Pb-substituted GaN (P63mc, Ga-site dopant fraction 2.78%, dopant concentration 1.2×10²¹ cm⁻³), without spin-orbit coupling, periodic arrangement of neutral dopant atoms, undoped bulk r2SCAN cell dimensions | r²SCAN (remark: not checked against measurements; its carriers are neither clearly free nor bound) | calculated centroid of the majority-spin Pb s-derived in-gap level, measured from the valence band maximum 2.07 eV | calculated bottom of the majority-spin Pb s level in the gap above the valence band edge 1.87 eV | calculated upper edge of the majority-spin Pb s in-gap level relative to the VBM 2.13 eV | percent occupancy of the majority-spin Pb s level in the forbidden gap 97 % | Pb-projected weight of the majority-spin Pb s level within the bandgap 31 %
β-Ga2O3 (C2/m) with Pb on 8.33% of the Ga sites (3.2×10²¹ cm⁻³), periodic array of neutral dopants, site beside 6 O, at the undoped r2SCAN lattice, site symmetry m, no spin-orbit coupling | r²SCAN (remark: not checked against measurements; its carriers are neither clearly free nor bound) | calculated centroid of the majority-spin Pb s-derived in-gap level, measured from the valence band maximum 2.33 eV | calculated bottom of the majority-spin Pb s level in the gap above the valence band edge 1.76 eV | calculated upper edge of the majority-spin Pb s in-gap level relative to the VBM 2.52 eV | percent occupancy of the majority-spin Pb s level in the forbidden gap 92 % | Pb-projected weight of the majority-spin Pb s level within the bandgap 38 %